Simulation summary

## Rb$_3$Tl$_3$CdBr$_8$ (R$\bar{3}$m)
r2SCAN+rVV10 results
calculated E$_g$ (direct): 3.75 eV
calculated electronic band gap E$_g$ with SOC included: 3.52 eV